| compound | theory | remark | Arrhenius activation energy for diffusion along [001], including any point-defect formation term [eV] |
|---|---|---|---|
| Ru diffusion along the Σ5 (310)[001] symmetric tilt grain boundary in fcc Cu | RPBE | the same calculation in r2SCAN missed its lab check | 1.04 |